DFT results

crystal & symmetry & case & measured & method & remark & m$_{e}$* [m₀] \\
\hline
ZnSe & R3m, No. 160 & +0.5% biaxial strain in the (0001) plane & unstrained ZnSe (zincblende, F-43m): electron mass 0.14 m_e (300 K) & PBEsol & - & 0.09 \\
K$_{2}$TaNbO$_{6}$ & P4mm, No. 99 & +0.8% biaxial strain in the (001) plane & - & PBE & doubtful & 0.42 \\
Ba$_{4}$PbSn$_{5}$O$_{15}$ & P4/mmm, No. 123 & -2% biaxial strain in the (001) plane & - & PBE & - & 0.18 \\
ordered CdS$_{0.6}$Se$_{0.4}$ & R3m, No. 160 & +3% biaxial strain in the (0001) plane, other dimensions held & - & PBEsol & - & 0.07 \\
LiPO$_{3}$ & R3m, No. 160 & - & - & optB88-vdW & - & 0.62 \\
ordered Mo$_{0.75}$W$_{0.25}$S$_{2}$ & Pmm2, No. 25 & +1.6% biaxial strain in the (010) plane & - & PBE+D3(BJ) & doubtful & 0.64 \\
YAl3N4 & Pm-3m & on the lattice of ScAl3N4 & - & r2SCAN & - & 0.33 \\
CdZn$_{5}$O$_{6}$ & P3m1, No. 156 & - & - & PBE & doubtful: the gap is so narrow that the bands may be inverted & 0.08 \\
CaH$_{12}$O$_{6}$Br$_{2}$ & P321, No. 150 & -1% uniaxial strain along [0001] & - & vdW-DF-cx & - & 0.40 \\
KCaCO3F & P-6m2 & -1% biaxial strain in the (0001) plane & - & PBE & - & 0.61 \\
GeSiO4 & C2 & -1.2% biaxial strain in the (001) plane & - & vdW-DF-cx & - & 0.90 \\
Al$_{3}$As$_{2}$Sb & P3m1, No. 156 & +0.5% biaxial strain in the (10-10) plane & - & PBEsol+D3(BJ) & - & 0.09 \\